DFT results

SiH4 adsorbed on bare diamond(100), with symmetric dimers (2×1), coverage 0.99 per nm², intact / HSE06-D3//r2SCAN+rVV10 (remark: the same calculation in r2SCAN+rVV10 missed its lab check; at best metastable, as a reacted form is lower in r2SCAN+rVV10) / adsorption energy (negative if bound) -0.28 eV
Zr(NMe2)4 adsorbed on bare amorphous InGaZnO4, associative (non-dissociative) adsorption at 0.86 nm⁻² / HSE06-D3//r2SCAN+rVV10 (remark: not checked against measurements; partly dissociated, with a bond stretched by over 18%; one small patch, and a learned potential made the glass) / adsorption energy (negative if bound) -4.26 eV
WOCl<sub>2</sub> on W(110) / RPBE//rev-vdW-DF2 (remark: the same calculation in rev-vdW-DF2 missed its lab check; may be bound too weakly, as this method favours another spin; some starts fell apart, so it may be short-lived) / adsorption energy (negative if bound) -3.77 eV / formation energy (against W(s), HCl(g), H2O(g) and H2(g)) -2.69 eV
Ru(dmbd)(CO)3 adsorbed on Al-terminated RuAl(100) precovered with 14.9 Al per nm², 1.61 nm² cell, dmbd: 2,3-dimethylbutadiene / optB88-vdW//rev-vdW-DF2 (remark: the same calculation in rev-vdW-DF2 missed its lab check on clean surfaces; an adsorbed state may be short-lived; the layer is metastable) / adsorption energy (negative if bound) -1.14 eV / change in adsorption energy from the clean surface (positive if weaker) 0.31 eV
cyclo[CH(SiH3)CHCHCHCH] adsorbed on Si-terminated hexagonal MoSi2(10-11) / RPBE//rev-vdW-DF2 (remark: the same calculation in rev-vdW-DF2 missed its lab check) / adsorption energy (negative if bound) -0.21 eV / formation energy (against SiH4(g), CH4(g) and H2(g)) 6.46 eV
NMe3 adsorbed on amorphous SiO2 with 4.1 Si-CH3 per nm², coverage 0.69 per nm², intact / ωB97M-V//r2SCAN+rVV10 (remark: not checked against measurements; one small patch, and a learned potential made the glass) / adsorption energy (negative if bound) -0.57 eV
trisilylamine adsorbed on bare Si(100), with buckled dimers (p(2×2)), associative (non-dissociative) adsorption at 0.85 nm⁻² / HSE06-D3//r2SCAN+rVV10 (remark: the same calculation in r2SCAN+rVV10 missed its lab check; at best metastable, as a reacted form is lower in r2SCAN+rVV10) / adsorption energy (negative if bound) -1.47 eV
atomic Cl adsorbed on Co/Si-terminated CoSi(100) precovered with 20.5 Co per nm², 1.17 nm² cell / r2SCAN+rVV10//rev-vdW-DF2 (remark: the same calculation in rev-vdW-DF2 missed its lab check on clean surfaces; the energy of spin polarization is rev-vdW-DF2's; the slab's lower magnetic state isn't used) / adsorption energy (negative if bound) -4.19 eV
SiCl<sub>4</sub> + chlorinated monoclinic HfO<sub>2</sub>(-111) system with 2.3 terminal and 6.9 bridging Cl per nm², associative (non-dissociative) adsorption at 0.76 nm⁻² / RPA@PBEsol//r2SCAN+rVV10 (remark: not checked against measurements) / adsorption energy (negative if bound) -0.30 eV
octafluorocyclobutane adsorbed on amorphous Si3N4 with 4.3 NH2 and 4.3 NH per nm², coverage 0.86 per nm², intact / RPBE-D3//r2SCAN+rVV10 (remark: not checked against measurements; one small patch, and a learned potential made the glass; the surface is metastable, as it has a lower form) / adsorption energy (negative if bound) -0.33 eV
adsorbed HF on rutile TiO<sub>2</sub>(110) after fluorination to 5.2 terminal plus 5.2 bridging F per nm², associative (non-dissociative) adsorption at 0.87 nm⁻² / HSE06-D3//r2SCAN+rVV10 (remark: not checked against measurements; depends on the slab's thickness; the surface is metastable, as it has a lower form) / adsorption energy (negative if bound) -0.24 eV
AlMe2Cl adsorbed on GaN(0001), with OH on three in four of the top Ga atoms and H2O on the rest, coverage 0.95 per nm², intact / RPA+rSE@PBEsol//r2SCAN+rVV10 (remark: not checked against measurements; the slab has an unscreened polarization field; counts from the monomer, though the vapour can be largely dimers; the surface is metastable, as it has a lower form) / adsorption energy (negative if bound) -1.60 eV
NH<sub>2</sub> adsorbed at the fluorinated (10-10) face of wurtzite ZnO, 11.9 F per square nanometre, associative (non-dissociative) adsorption at 0.75 nm⁻² / rev-vdW-DF2//r2SCAN+rVV10 (remark: not checked against measurements; the gap nearly closes, so it's sensitive to the cell and method; the surface is metastable, as it has a lower form; a bond of the surface opens) / adsorption energy (negative if bound) -1.21 eV
SiH3(NMe2) adsorbed on bare Cu(111), associative (non-dissociative) adsorption at 1.14 nm⁻² / vdW-DF2 (remark: the same calculation in r2SCAN+rVV10 missed its lab check) / adsorption energy (negative if bound) -0.49 eV
SiCl<sub>4</sub> on TiN(111) capped by 1 ML F in the N lattice sites of the next layer, associative (non-dissociative) adsorption at 1.08 nm⁻² / vdW-DF2 (remark: not checked against measurements; an idealized termination) / adsorption energy (negative if bound) -0.38 eV
Ni(CO)<sub>4</sub> adsorbed on (110)-oriented, Al/Ni-terminated NiAl after prior adsorption of 4.3 CO per nm², lateral cell area: 0.94 nm² / optB88-vdW//rev-vdW-DF2 (remark: the same calculation in rev-vdW-DF2 missed its lab check on clean surfaces; an adsorbed state may be short-lived; it may split as it lands) / adsorption energy (negative if bound) -0.52 eV / change in adsorption energy from the clean surface (positive if weaker) 0.05 eV